Calculated properties

| Crystal | System | Theory | Remark | Core-level Zn 2p binding-energy shift (relative to its element's mean in the defect-free film) [eV] |
|---|---|---|---|---|
| amorphous In-Ga-Zn oxide (In:Ga:Zn = 2:3:1) | Zn atom (neighbours O at 1.89, 1.95, 1.98 and 2.30 Å; nearest metal Ga at 3.00 Å), defect-free, quenched sample 5 | HSE06 ΔSCF on r2SCAN geometries | not checked against measurements; a learned potential made the glass | -0.12 |
| a-In–Ga–Zn–O with cation ratio In:Ga:Zn = 2:1:3 | Zn atom (neighbours O at 1.87, 1.94, 1.97 and 2.03 Å; nearest metal Zn at 2.77 Å; 3.44 Å from the defect) at an O vacancy (charge +2; the missing O was bonded to 1 In and 3 Zn; nearest metals Zn at 1.9 Å, Zn at 2.1 Å, In at 2.5 Å, Zn at 2.6 Å and Zn at 3.1 Å) | LAK ΔSCF on r2SCAN geometries | not checked against measurements; a learned potential made the glass; without the cell's charged background, about 0.2 eV higher per unit of positive charge | -0.43 |